Formula	Case	Functional	Remark	Result
non-crystalline SiO2 with 4.1 surface OH groups per square nanometer	MoF6 adsorbed on a full inhibitor layer of butylphosphonic acid (bound by BuPO3H2 + OH* → PC4H10O3* + H2O; 3.4 per nm²), lateral cell area: 1.45 nm²	transition-state theory on r2SCAN+rVV10	not checked against measurements; one patch of a glass that a learned potential made; the slab has a lower form; with estimated vibrations	Arrhenius activation energy of molecular desorption (400 °C) 0.79 eV; log10 of the prefactor of molecular desorption in s⁻¹ (400 °C) 16.2; log10 of the rate constant of molecular desorption in s⁻¹ (250 °C) 8.5; log10 of the rate constant of molecular desorption in s⁻¹ (400 °C) 10.3; log10 of the rate constant of molecular desorption in s⁻¹ (550 °C) 11.3
amorphous Si3N4 with 4.3 NH2 and 4.3 NH per nm²	bis(tert-butylimido)bis(dimethylamido)molybdenum adsorbed on a full inhibitor layer of acetic acid (bound by AcOH + NH2* → C2H3O2* + NH3; 4.3 per nm²), less one molecule per cell,, 1.16 nm² cell	transition-state theory on rev-vdW-DF2//r2SCAN+rVV10	not checked against measurements; one patch of a glass that a learned potential made; the slab has a lower form; with estimated vibrations	Arrhenius activation energy of molecular desorption (250 °C) 0.72 eV; log10 of the rate constant of molecular desorption in s⁻¹ (150 °C) 11.1; log10 of the rate constant of molecular desorption in s⁻¹ (250 °C) 12.7
amorphous Al2O3 with 7.2 OH per nm²	MoCl5 adsorbed on a full inhibitor layer of methanethiol (bound by MeSH + OH* → CH3S* + H2O; 4.5 per nm²), 1.11 nm² cell	transition-state theory on r2SCAN+rVV10	not checked against measurements; one patch of a glass that a learned potential made; the slab has a lower form; with estimated vibrations	Arrhenius activation energy of molecular desorption (400 °C) 1.43 eV; log10 of the prefactor of molecular desorption in s⁻¹ (400 °C) 19.4; log10 of the rate constant of molecular desorption in s⁻¹ (250 °C) 5.6; log10 of the rate constant of molecular desorption in s⁻¹ (400 °C) 8.7; log10 of the rate constant of molecular desorption in s⁻¹ (550 °C) 10.6
clean W(110)	bis(cyclopentadienyl)dihydridomolybdenum adsorbed on a full inhibitor layer of (dimethylamino)trimethylsilane (bound by SiMe3(NMe2) → SiC5H14N* + ½ H2; 2.0 per nm²), lateral cell area: 1.48 nm²	transition-state theory on r2SCAN+rVV10	not checked against measurements; with estimated vibrations	Arrhenius activation energy of molecular desorption (250 °C) 0.50 eV; log10 of the prefactor of molecular desorption in s⁻¹ (250 °C) 17.0; log10 of the rate constant of molecular desorption in s⁻¹ (150 °C) 11.0; log10 of the rate constant of molecular desorption in s⁻¹ (250 °C) 12.2; log10 of the rate constant of molecular desorption in s⁻¹ (350 °C) 12.9